DFT results

bare Ru(0001) surface, (diethylamino)trimethylsilane adsorbed, 1.01 nm² of surface per supercell; r2SCAN+rVV10; adsorption energy for molecular (undissociated) adsorption, negative if favourable: -1.35 eV